DFT results

With DD-PBE0 on HSE06 geometries, we obtain for Co(Si) in 3C-SiC (3C polytype, charge 0, spin 1/2, about Cs symmetry, nucleus: Si with 4 C at 1.88 to 1.90 Å, 3.08 Å from the atom with the most spin, mean of 2 alike, the lower in isotropic coupling's size of 2 such) a net spin on the atom (in its Voronoi cell) of 0.001 electrons.
With r²SCAN on HSE06 geometries, we obtain for W(Hf) in ferroelectric orthorhombic HfO2 (charge 0, spin 1, about C1 symmetry, nucleus: Hf with 7 O at 2.03 to 2.27 Å, 3.39 Å from the atom with the most spin) (remark: the electron may be partly the host's own) a net spin on the atom (in its Voronoi cell) of 0.007 electrons.